When interstitial F in a stack of orthorhombic Hf0.5Zr0.5O2 between W(001) electrodes with 6.0 more O per nm² (2.5 angstrom from the electrode's outer atomic plane at interface no. 1, 7.5×10¹³ per square centimetre) is calculated with PBEsol (remark: one site in one model; the defect moves or rebonds away from this site), the number of electrons the electrode gains from the defect, from Bader analysis is -0.52 and the Q_Bader(F) is -0.77 e. When interstitial boron in a monoclinic ZrO₂(010) stack between TiN(001) electrodes, enriched by 5.5 O per nm² (1.2 angstrom from the electrode's outer atomic plane at interface no. 1, 9.2×10¹³ per square centimetre) is calculated with HSE06 (remark: one site in one model), the number of electrons the electrode gains from the defect, from Bader analysis is 1.56 and the Q_Bader(B) is 2.35 e. We ran r2SCAN on La occupying one Zr site in a stack of orthorhombic-phase Hf₀.₅Zr₀.₅O₂ between (111)-oriented TiN electrodes (site 2.5 Å from the electrode's outer plane (interface 1), 6 O neighbours, 6.3×10¹³ /cm²) (remark: one site in one model) and found that its number of electrons the electrode gains from the defect, from Bader analysis is 0.18, its nearest-neighbor distance of the La atom, to O is 2.3 Å and its Q_Bader(La) is 1.89 e. When an O vacancy in a stack of amorphous SiO₂ sandwiched between W(110) electrodes, with an excess of 1.8 O per nm² (N = 8.8×10¹³ cm⁻², 1.7 Å from the electrode's outermost plane at interface 1, site with 1 Si and 2 W bonds) is calculated with r2SCAN (remark: one site in one model), the number of electrons the electrode gains from the defect, from Bader analysis is 0.38 and the minimum W-W distance across the vacant site is 2.65 Å. We ran LAK on C on O's site in a stack of monoclinic HfO₂(001) between Ti₃AlC(001) electrodes (N = 7.5×10¹³ cm⁻², 1.5 Å from the electrode's outermost plane at interface 1, site with 2 Hf and 1 Ti bonds) (remark: one site in one model; the defect moves or rebonds away from this site) and found that its number of electrons the electrode gains from the defect, from Bader analysis is -1.29 and its Q_Bader(C) is -2.39 e. When interstitial N in a TaN(001)/m-HfO₂(001)/TaN(001) stack (2.2 angstrom from the electrode's outer atomic plane at interface no. 1, 7.5×10¹³ per square centimetre) is calculated with HSE06 (remark: one site in one model; includes another atom's leaving its site), the number of electrons the electrode gains from the defect, from Bader analysis is -0.17 and the Q_Bader(N) is -1.71 e. We ran HSE06 on nitrogen interstitial in an amorphous Al₂O₃ capacitor stack with Ru(0001) electrodes (1.1 angstrom from the electrode's outer atomic plane at interface no. 1, 10.5×10¹³ per square centimetre) (remark: one site in one model; run without spin) and found that its number of electrons the electrode gains from the defect, from Bader analysis is -0.81 and its Q_Bader(N) is -0.92 e. When N on O's site in a stack of amorphous Al₂O₃ between W(110) electrodes (N = 8.8×10¹³ cm⁻², 1.4 Å from the electrode's outermost plane at interface 1, site with 1 Al and 3 W bonds) is calculated with LAK (remark: one site in one model; unstable Bader basins), the number of electrons the electrode gains from the defect, from Bader analysis is -0.31 and the Q_Bader(N) is -1.82 e. We ran HSE06 on an O vacancy in a stack of amorphous Al₂O₃ sandwiched between Mo(110) electrodes, with an excess of 6.2 O per nm² (3-fold Al-coordinated site in a-Al₂O₃, 3.7 Å from the electrode's outermost plane at interface 1, 8.9×10¹³ cm⁻²) (remark: one site in one model; unstable Bader basins) and found that its number of electrons the electrode gains from the defect, from Bader analysis is 0.25. We ran r2SCAN on Y replacing Hf in the TiN(001)/m-HfO₂(010)/TiN(001) MIM stack (site 2.8 Å from the electrode's outer plane (interface 1), 7 O neighbours, 9.4×10¹³ /cm²) (remark: one site in one model) and found that its number of electrons the electrode gains from the defect, from Bader analysis is -0.41, its nearest-neighbor distance of the Y atom, to O is 2.1 Å and its Q_Bader(Y) is 2.24 e. When Nb substituting for Si in a stack of amorphous SiO₂ sandwiched between Ru(0001) electrodes, with 1.1 nm⁻² of excess O (site 2.5 Å from the electrode's outer plane (interface 1), 4 O neighbours, 10.5×10¹³ /cm²) is calculated with PBEsol (remark: one site in one model), the number of electrons the electrode gains from the defect, from Bader analysis is 0.34 and the Q_Bader(Nb) is 2.44 e. We ran r2SCAN on Si on Al's site in a stack of amorphous Al₂O₃ between TiN(001) electrodes (site 3.0 Å from the electrode's outer plane (interface 1), 4 O neighbours, 8.6×10¹³ /cm²) (remark: one site in one model) and found that its number of electrons the electrode gains from the defect, from Bader analysis is -0.69, its nearest-neighbor distance of the Si atom, to O is 1.7 Å and its Q_Bader(Si) is 1.82 e. We ran LAK on F on O's site in a stack of amorphous HfO2 between W(110) electrodes (2.1 Å from the electrode's outer plane at interface 1, at a site bonded to 1 Hf + 3 W, 8.8×10¹³ per cm²) (remark: one site in one model; the defect moves or rebonds away from this site) and found that its number of electrons the electrode gains from the defect, from Bader analysis is 0.54 and its Q_Bader(F) is -0.82 e. When the O vacancy in Mo(110)/m-HfO₂(010)/Mo(110) with Δn_O = +5.6 nm⁻² (interface 1, m-HfO₂ side, 4.4 Å from the electrode's surface plane, site bonded to 4 Hf, 9.4×10¹³ /cm²) is calculated with HSE06 (remark: one site in one model), the number of electrons the electrode gains from the defect, from Bader analysis is 0.01 and the minimum Hf-Hf distance across the vacant site is 3.36 Å. When an O vacancy in a stack of amorphous SiO₂ sandwiched between Mo(110) electrodes, with an excess of 1.8 O per nm² (2-fold Si-coordinated site in a-SiO₂, 3.6 Å from the electrode's outermost plane at interface 1, 8.9×10¹³ cm⁻²) is calculated with HSE06 (remark: one site in one model), the number of electrons the electrode gains from the defect, from Bader analysis is 0.04 and the minimum Si-Si distance across the vacant site is 2.60 Å.